{"compound": "Mn₂Hg₅", "system": "(100)-oriented film, thickness ≈ 10 Å, Cd substituted for the outermost Hg", "method": "HSE06", "work function Φ [eV]": 3.95}
{"compound": "CaNi4Sb2", "space_group": "P42/mnm", "system": "(100) surface, 3.8 Å film", "method": "GGA-PBEsol", "work function Φ [eV]": 4.50}
{"compound": "CuSe2", "system": "(10-10) film, about 10 Å thick, with Te for the outermost Se", "method": "HSE06", "work function Φ [eV]": 4.89}
{"compound": "(10-10) Pd₃Ni₃Ge₂Si surface", "space_group": "#189", "system": "16.1 Å thick", "method": "r²SCAN+rVV10", "work function Φ [eV]": 4.74}
{"compound": "WCr2", "system": "(10-10) film, about 8 Å thick", "method": "r²SCAN", "work function Φ [eV]": 4.55}
{"compound": "(10-10) Ba₂Ag₃In₆ surface", "space_group": "#189", "system": "7.4 Å thick", "method": "HISS", "work function Φ [eV]": 2.99}
{"compound": "ZrPtGe", "space_group": "Pnma", "system": "(001) surface, 3.8 Å film", "method": "r²SCAN+SOC", "work function Φ [eV]": 3.71}
{"compound": "(101) Hf₃Zn₂ surface", "space_group": "#123", "system": "6.3 Å thick", "method": "GGA-PBEsol", "work function Φ [eV]": 4.21}
{"compound": "(010) RhCoCuAl₃ surface", "space_group": "#38", "system": "10.4 Å thick", "method": "r²SCAN", "work function Φ [eV]": 4.83}
{"compound": "(11-20) CaMgAu₂ surface", "space_group": "#166", "system": "11.6 Å thick", "method": "HSE06", "work function Φ [eV]": 3.53}
{"compound": "Sc5Ag4Al", "space_group": "P4/mmm", "system": "(110) surface, 4.8 Å film", "method": "r²SCAN+D3(BJ)", "work function Φ [eV]": 3.71}
{"compound": "Zr8N3O2", "space_group": "C2/m", "system": "(110) surface, 11.0 Å film", "method": "MS-B86bl", "work function Φ [eV]": 2.83}
{"compound": "WMoIrAg", "system": "(001)-oriented film, thickness t ≈ 10 Å (ordered-cell indices), Nb substitution at the outermost Mo sites", "method": "LDA", "work function Φ [eV]": 4.00}
{"compound": "MgScZrIr", "space_group": "F-43m", "system": "(110) surface, 14.1 Å film", "method": "SCAN+rVV10", "remark": "doubtful: the cells may differ in a second way, such as a distortion that only some of them made, so their differences needn't come from the stated change", "work function Φ [eV]": 3.17}
{"compound": "Ge2C", "space_group": "I-4m2", "system": "(100) surface, 7.0 Å film", "method": "HSE06", "work function Φ [eV]": 4.48}
{"compound": "(100) Cu₈P surface", "space_group": "#139", "system": "15.1 Å thick", "method": "TM", "work function Φ [eV]": 4.36}